crystal & system & functional & mean bond distance of the stretching bonds [Å] & bond-parallel Cartesian force constant k_∥ between the two bonded atoms [eV/Å²] \\
\hline
α-cristobalite SiO2(101) with 4.9 single silanols per nm² & band of the Hf-O stretch of OH bonded to Hf (mixed with the bend of OH bonded to Hf; the 2nd highest in wavenumber of 3 such; one mode per cell) at the reacting site before the step Hf-O-H* + AlMe3 → Hf-O-AlMe2* + CH4 (earlier: HfCl4 binds at O-H and loses Cl as HCl, then H2O replaces the grafted group's Cl with OH, releasing HCl (three times)), 1.6 nm² cell & r2SCAN+rVV10 & 1.987 & 17.2 \\